{"compound": "monoclinic ordered SrSnZn₀.₅Cd₀.₅Sb₂", "space_group": "Cm", "method": "DFT-r2SCAN", "density of states within about 0.4 eV of the Fermi level [states/eV per atom]": 0.138, "energy of mixing from SrSnZnSb2 and SrSnCdSb2 in the Cmc21 structure [meV/atom]": 2.758}
{"compound": "MgSiO3 post-perovskite", "space_group": "Cmcm", "system": "Sn substituting for Si, 1 in 12", "method": "DFT-r2SCAN", "substitution energy [eV]": 4.3}
{"compound": "Ga2BiSbO8", "space_group": "Cmmm", "method": "HSEsol", "computed smallest direct gap [eV]": 1.542}
{"compound": "tetragonal Tl₄InBr₅ (110) surface", "space_group": "I4/m", "system": "film thickness 7.3 Å", "method": "DFT-PBEsol", "electron affinity [eV]": 2.8}
{"compound": "orthorhombic NbRh (110) surface", "space_group": "Pmma", "system": "film thickness 5.1 Å", "method": "r²SCAN+rVV10", "remark": "doubtful: it includes the strain energy of another functional's geometry", "surface energy [J/m2]": 2.9}
{"compound": "orthorhombic VW₂GeSi₅ (010) surface", "space_group": "Fmm2", "system": "film thickness 20.4 Å", "method": "r²SCAN+rVV10", "work function [eV]": 4.4}
{"compound": "monoclinic Ba₄Sr₃Ca₂ (010) surface", "space_group": "C2/m", "system": "film thickness 6.7 Å", "method": "DFT-r2SCAN", "mean distance to the nearest neighbour [Å]": 3.932, "distance between the film's outermost nuclei [Å]": 3.748, "shortest distance between two atoms [Å]": 3.834}
{"compound": "PtNi2Cu3", "space_group": "P3m1", "system": "(11-20) surface, 7.8 Å film", "method": "optPBE-vdW", "net moment [μB/atom]": 0.1}
{"compound": "monoclinic Zr₃C₂O (010) surface", "space_group": "C2/m", "system": "film thickness 9.8 Å", "method": "DFT-r2SCAN", "surface energy [J/m2]": 2.4}
{"compound": "tetragonal SrPdRuGe₂ (100) surface", "space_group": "I4̄m2", "system": "film thickness 8.4 Å", "method": "DFT-r2SCAN", "density of states within about 0.2 eV of the Fermi level [states/eV per atom]": 0.424}
{"compound": "ordered Mg₀.₅Zn₀.₅Te", "system": "(110)-oriented film, ~11 Å thick, outermost Te replaced by Se", "method": "DFT (LDA)", "computed smallest direct gap [eV]": 1.619}
{"compound": "monoclinic MnAu₂Ag₆ (100) surface", "space_group": "C2/m", "system": "film thickness 11.7 Å", "method": "DFT-HSE06", "remark": "doubtful: it includes the strain energy of another functional's geometry", "surface energy [J/m2]": 0.9}
{"compound": "tetragonal Ni₄ZnAl₃", "space_group": "P4/mmm", "method": "DFT-r2SCAN", "lattice constant a [Å]": 2.862, "lattice constant c [Å]": 11.42, "density [g/cm³]": 6.765, "mean distance to the nearest neighbour [Å]": 2.468, "shortest distance between two atoms [Å]": 2.454}
{"compound": "FeSeS", "space_group": "P213", "system": "(001) surface, 8.3 Å film", "method": "HSE12", "computed band gap [eV]": 3.1}
{"compound": "monoclinic Cs₂AgNbSe₄", "space_group": "C2/c", "system": "Sb_{Se} defect, substitution level 1/16", "method": "optB88-vdW", "remark": "doubtful: it includes the strain energy of another functional's geometry", "substitution energy [eV]": 2.4}
{"compound": "Mn₂Ga₂Se₅", "system": "Si_{Ga} defect in a sheet, 25% Si-doped", "method": "DFT-PBEsol", "remark": "not the ground state; doubtful", "work function [eV]": 3.8}
{"compound": "monoclinic ordered In₀.₄Ga₀.₆P₀.₄Sb₀.₆", "space_group": "Cm", "method": "PET-OMat-S+D3(BJ) (machine-learned potential)", "lowest optical phonon at the zone centre (negative if imaginary) [cm⁻¹]": 37.56}
{"compound": "monoclinic SnTaVS₆", "space_group": "Cm", "system": "atomically thin sheet, 2-layer", "method": "HSE06+D3(BJ)", "largest spin moment on one atom [μB]": 1.784}
{"compound": "Hf2Se3Te", "space_group": "P3m1", "system": "P substituting for Te (site 1 of 2), 1 in 8", "method": "SG4", "remark": "doubtful: it includes the strain energy of another functional's geometry", "substitution energy [eV]": 0.8}
{"compound": "Mg3Ga", "space_group": "R-3m", "method": "r²SCAN+SOC", "density of states within about 0.4 eV of the Fermi level [states/eV per atom]": 0.352}
{"compound": "cubic LaY₃Po₄", "space_group": "Pm3̄m", "method": "DFT-PBEsol", "bulk modulus [GPa]": 57}
{"compound": "cooperite (platinum(II) sulfide)", "system": "Pd_{Pt} defect, substitution level 1/16", "method": "DFT-r2SCAN", "lattice constant a [Å]": 3.495, "lattice constant c [Å]": 6.116, "mean distance from the doped site to its 4 nearest neighbours [Å]": 2.333, "change in volume per atom [%]": 0.064}
{"compound": "Ba6Ni5O15", "space_group": "R32", "system": "neutral Ni vacancy (site 2 of 3), 26-atom cell", "method": "CAM-B3LYP", "net spin moment of the cell [μB]": 2}
{"compound": "hexagonal SrAuBi (112̄0) surface", "space_group": "P6₃mc", "system": "film thickness 7.2 Å", "method": "DFT-HSE06", "computed band gap [eV]": 0.2}